compound  system  functional  remark  quadrupole coupling C_Q of ¹⁷O [MHz]
low-density a-InGaZnO4 (ρ = 5.24 g/cm³)  O atom (bonded to 1 In, 1 Ga and 1 Zn; 2.87 Å from the defect) at interstitial H (charge -1; as H on metal; nearest metals Ga at 1.6 Å, Ga at 1.8 Å, Ga at 2.6 Å, Zn at 2.7 Å and Zn at 3.4 Å)  HSE06 on r2SCAN geometries  such values missed their lab check; a learned potential made the glass; usually not the lowest form at this charge  4.29